Computed values

| Compound | Symmetry | Case | Functional | Calculated E_g^dir [eV] |
|---|---|---|---|---|
| ordered AlP0.75As0.25 | R3m | under +6.75% shear between [1-100] and [0001] | GW (G0W0 from PBEsol) | 2.601 |